Computed values

Compound	Symmetry	System	Method	Remark	Result
wurtzite GaN with In on 33.3% of the cation sites	-	(0001) film at 0% biaxial strain, one quasi-random Ga32In16N48 cell, single domain	r2SCAN	not checked against measurements	elastic stiffness coefficient c11 (Voigt notation) 301 GPa; elastic stiffness coefficient c12 (Voigt notation) 123 GPa; elastic stiffness coefficient c13 (Voigt notation) 96 GPa; elastic stiffness coefficient c33 (Voigt notation) 324 GPa; elastic stiffness coefficient c44 (Voigt notation) 77 GPa
alpha-Al₂O₃	-	Ag interstitial defect	r2SCAN with HSE06 band edges	a lower state may be missing; the guest may have taken a host atom's site; less sure for a partly filled d or f shell; an unsure finite-size correction; the carriers may be the host's own; a charge may not be stable; the host's gap may be too narrow	(3+/4+) transition level above the valence band 0.58 eV; (3+/4+) transition level below the conduction band 7.53 eV
wurtzite Al0.75Sc0.25N with Si on 6.25% of the cation sites and compensating vacancies on 2.08% of the cation sites	-	(0001) film at +2% biaxial strain, one quasi-random Al32Sc12Si3N48 cell	PBEsol	not checked against measurements	ε⊥^S (static, E ⊥ c) 10.13; low-frequency dielectric constant for E ∥ c, clamped cell 14.78
amorphous InGaZnO4	-	O atom (bonded to 3 In and 1 Ga; 3.91 Å from the defect) at an O vacancy (charge +2; the missing O was bonded to 2 In and 1 Ga; nearest metals Ga at 2.1 Å, In at 2.5 Å, In at 2.5 Å, Ga at 2.6 Å and Ga at 3.3 Å)	r2SCAN	such values missed their lab check; a learned potential made the glass	¹⁷O quadrupolar coupling constant C_Q -1.47 MHz; quadrupolar asymmetry 0.53
SiFN(CH3)2 adsorbed on Si-terminated C49-TiSi2(021) (axes a < c < b)	-	-	RPBE//rev-vdW-DF2	the same calculation in rev-vdW-DF2 missed its lab check	ΔEf (references: CH₄(g), NH₃(g), SiH₄(g), HF(g), H₂(g)) 0.79 eV
the gas-phase ion-pair formation e⁻ + GeHMeCl → GeMeCl⁺ + H⁻ + e⁻	-	-	CCSD(T)//ωB97X-D3(BJ)	not checked against measurements	thermochemical reaction threshold ΔE(0 K) 9.98 eV
the gas-phase dissociative electron attachment e⁻ + Hf(MeCp)2Me(OMe) → Hf(MeCp)2(OMe)⁻ + CH3	-	-	ωB97M-V//ωB97X-D3(BJ)	not checked against measurements	thermochemical reaction threshold ΔE(0 K) 2.85 eV
aqueous cleavage of the Al-O bond of [Al(OH)3-OSi(OH)3]⁻ (a cluster model of a silicate of Al) by water	-	neat H₂O, hydrolytic route, 3 added explicit H₂O	ωB97M-V/C-PCM//B3LYP-D4	this method missed its lab check; includes the metal's uptake of water; the metal may hold too few waters; forms with a further bridge, which can be much lower, were left out	relative Gibbs energy of the pre-reactive complex (25 °C, separated reactants as zero) -6.9 kJ mol⁻¹; Gibbs energy of the transition state relative to the separated reactants (Al-O breaks and 2 H transfers, 25 °C) 63.1 kJ/mol; Gibbs free energy of the product complex relative to the separated reactants at 25 °C 12.2 kJ mol⁻¹
zinc-blende GaAs	No. 216	Li-for-Ga substitution, in the q = -2 charge state	r2SCAN	such values missed their lab check, which had only other elements; one k-point can split like atoms by about 0.3 eV	initial-state EB(defective) − EB(pristine) for Ga 2p, averaged over 11 atoms 4.0 Å from the defect center -0.56 eV
reaction SiH₂(g) + e⁻ → SiH⁺(g) + H(g) + 2e⁻	-	-	ωB97M-V//ωB97X-D3(BJ)	not checked against measurements	thermochemical reaction threshold ΔE(0 K) 11.01 eV
amorphous HfO₂ film surface with an areal OH density of 6.7/nm²	-	HfI4 adsorbed, in-plane cell area 1.19 nm²	r2SCAN+rVV10	one patch of a glass that a learned potential made	Δμz of the cell on adsorption, with z along the outward normal and positive meaning positive end outward -1.03 e Å; zero-point energy correction to the adsorption energy 0.03 eV; adsorption entropy ΔS_ads at 250 °C and 1 bar, harmonic approximation -200 J/(mol K)
gaseous GeCl3(NCO)⁺	-	doublet, cation of: trichloro(isocyanato)germane	ωB97X-D3(BJ)	-	shortest centre–ligand Ge–Cl bond distance 2.060 Å; maximum centre-to-ligand Ge–Cl distance 2.081 Å; r(Ge-N) 1.987 Å; Cl-Ge-Cl bond angle (min.) 116 deg; largest angle subtended at Ge by two Cl atoms 117 deg; smallest Cl–Ge–N bond angle 94 deg